GaAl4As4Bi in I-4m2; PET-OMat-S (machine-learned potential); average volume per atom 25.4 A^3/atom
Li2Cu2TiS4 in I-42m; PET-MAD-S 1.6 (machine-learned potential); bulk modulus B_0 43 GPa
Ti3MgN2 in P6_3/mmc; HISS; average volume per atom 12.6 A^3/atom
MgBeSi2As4 in I-4; PET-OMAD-S (machine-learned potential); ΔH_f -0.20 eV per atom
La2Zr2O5Se2 in I4/mmm, at 6 GPa; PBEsol (remark: without LO-TO splitting); highest phonon wavenumber at q = 0 (without LO–TO splitting) 863 cm^-1
Mg2NiCu in Fm-3m; PBEsol; C44 71.99 GPa; isotropically averaged Drude plasma energy 7.152 eV; direction-averaged resistivity scaling figure of merit (ρ_0λ) 7.971 10⁻¹⁶ Ω m²; ν_VRH 0.309
InNbO4 in Pnc2, -1.2% biaxial strain in the (001) plane; PBEsol; total (electronic + ionic) dielectric constant 19.9
magnesium selenide (MgSe) in P4_2/mnm, [001], [110] shear strain component = +1.12%; r2SCAN+rVV10; calculated energy band gap 3.25 eV; vs experimental value: unstrained MgSe (zinc blende, F-43m): band gap = 4.05 eV (300 K)